At the HSE06+D3 level, tetragonal CdCuAgSiTe<sub>4</sub> (I-4) shows a total magnetic moment per atom of 0.00 μ_B/atom. At the DFT (PBEsol) level, orthorhombic Mo<sub>4</sub>N<sub>3</sub> (Imm2) shows a total magnetic moment per atom of 0.00 μ_B/atom. At the DFT (r2SCAN) level, 3C-elemental silver shows a total magnetic moment per atom of 0.00 μ_B/atom. At the DFT (r2SCAN) level, monoclinic Nb<sub>8</sub>Ti<sub>4</sub>Zn<sub>3</sub>MgPb<sub>16</sub>O<sub>48</sub> (Cm) shows a total magnetic moment per atom of 0.00 μ_B/atom. At the DFT (LDA) level, orthorhombic Ru<sub>2</sub>Ge<sub>3</sub> shows a total magnetic moment per atom of 0.00 μ_B/atom. According to r²SCAN+rVV10, tetragonal In<sub>6</sub>ZrCe (P4/mmm) (remark: the magnetic order is undecided) has a total magnetic moment per atom of 0.00 μ_B/atom. At the hybrid DFT (HSE06) level, tetragonal In<sub>2</sub>GeSe (I-42d) shows a total magnetic moment per atom of 0.00 μ_B/atom. At the hybrid DFT (HSE06) level, triclinic FeCu<sub>7</sub>Sr<sub>16</sub>O<sub>28</sub> (P1) (remark: the magnetic order is undecided) shows a total magnetic moment per atom of 0.06 μ_B/atom. At the DFT (r2SCAN) level, orthorhombic Mo<sub>4</sub>W<sub>4</sub>V (Fmmm) shows a total magnetic moment per atom of 0.00 μ_B/atom. According to DFT (r2SCAN), rhombohedral praseodymium aluminate (R-3c) (remark: 4f moments left out) has a total magnetic moment per atom of 0.00 μ_B/atom. At the DFT (PBEsol) level, cubic Ru<sub>2</sub>ScLu (Fm-3m) shows a total magnetic moment per atom of 0.00 μ_B/atom. According to DFT (PBEsol), hexagonal AlNb<sub>4</sub>C<sub>3</sub> (P6<sub>3</sub>/mmc) has a total magnetic moment per atom of 0.00 μ_B/atom.